DFT results

Y2O3 (space group P-421c), +0.8% biaxial strain in the (110) plane; PBEsol; computed bandgap energy: 3.4 eV [measured: unstrained Y2O3 (Ia-3): band gap 5.6 eV (approximate value)]
NbHfSe$_4$, ultrathin sheet, uniaxial strain ε$_{yy}$ = +0.5%, y in-plane and ⊥ shortest lattice vector; PBEsol+SOC; computed bandgap energy: 0.0 eV
zirconium ditelluride, ultrathin sheet, in-plane ε$_{xx}$ = ε$_{yy}$ = +3%; LDA; computed bandgap energy: 0.0 eV
Rb2TlSbCl6 (space group Fm-3m); PBE; computed bandgap energy: 1.3 eV
HgNa$_3$ (space group Fm-3m, cubic); rVV10; computed bandgap energy: 0.0 eV
zinc arsenide (space group Pn-3m, cubic); r2SCAN; computed bandgap energy: 0.0 eV [measured: Zn3As2 (tetragonal): band gap 0.93 eV (300 K)]
half-Heusler PtHfGe; GW (G0W0 from PBE); computed bandgap energy: 1.4 eV
rutile-type ruthenium(IV) oxide; HSE06; computed bandgap energy: 0.0 eV [measured: band gap 0 eV (rutile, metallic, no gap)]
CuCo$_2$Ru$_3$ (space group Pm, monoclinic), uniaxial strain ε = -2% along [010]; PBE; computed bandgap energy: 0.0 eV
TeMoO$_6$ (space group P2$_1$/m, monoclinic), keeping the WMoO$_6$ lattice; HSEsol; computed bandgap energy: 0.0 eV
Al$_2$CuIr (space group Cmmm, orthorhombic); PBE; computed bandgap energy: 0.0 eV
GeSi$_6$C (space group P1, triclinic), keeping the SnSi$_6$C lattice; vdW-DF-cx; computed bandgap energy: 0.0 eV